HSE06 run on 3C-silicon carbide (F-43m, no. 216), Au_{i}, in the q = +1 charge state (remark: from a small supercell, whose images affect the defect strongly) finished: distance between Au and its 2 nearest C neighbours = 2.05 angstrom, Au–C bond-stretching force constant (2 nearest C neighbours) = 14.6 eV/Å², dNN(Au–Si) = 2.25 angstrom, k_stretch(Au–Si) for the nearest Si = 11.9 eV/Å², gold–carbon separation for the 3rd to 4th closest neighbouring carbon atoms = 2.37 angstrom, spring constant for stretching between gold and the 3rd to 4th closest carbon atoms = 3.2 eV/Å²